Calculated properties

U₅Ge₄ (P6₃/mcm, hexagonal)
functional: r2SCAN
magnetic polarization J: 0.83 T
P(EF): 76 %

VEuCsS₄ (P2₁/m, monoclinic)
functional: r²SCAN+rVV10
magnetic polarization J: 0.42 T

PtNiFeV (I4̄m2, tetragonal)
functional: r2SCAN
magnetic polarization J: 0.34 T
P(EF): -56 %

Sr2Cr2O7 (P-1)
functional: r²SCAN+U
magnetic polarization J: 0.15 T

VCaF₆ (P1̄, triclinic)
functional: r²SCAN+U
magnetic polarization J: 0.097 T

neptunium dodecaboride (Fm3̄m, cubic)
functional: r2SCAN
magnetic polarization J: 0.41 T
P(EF): 56 %

Ag₅YbBa₂S₆ (C2/m, monoclinic)
functional: r2SCAN
magnetic polarization J: 0.029 T
P(EF): -58 %

VNaK₂OF₅ (I4mm, tetragonal)
functional: r²SCAN+U
magnetic polarization J: 0.083 T

MnMgKCl₆ (C2/c, monoclinic)
functional: r²SCAN+U+rVV10
magnetic polarization J: 0.20 T

ZnCu₂Sc₈ (C2/m, monoclinic)
functional: r2SCAN
magnetic polarization J: 0.070 T
P(EF): 15 %

La2Y (R-3m)
functional: r2SCAN
magnetic polarization J: 0.11 T
P(EF): 10 %

SnCo₅Sc₁₂ (Immm, orthorhombic)
functional: r2SCAN
magnetic polarization J: 0.014 T
P(EF): 28 %

TaCa₃O₆ (C2/m, monoclinic)
functional: r2SCAN
magnetic polarization J: 0.085 T
P(EF): -100 %

Ti₃TeCl₇ (P3m1, trigonal)
functional: r²SCAN+U+rVV10
magnetic polarization J: 0.12 T

RhNiLaGe₂ (I4̄m2, tetragonal)
functional: r2SCAN
magnetic polarization J: 0.14 T
P(EF): 16 %

MgCa₃ (P6₃/mmc, hexagonal)
functional: r2SCAN
magnetic polarization J: 0.016 T
P(EF): 13 %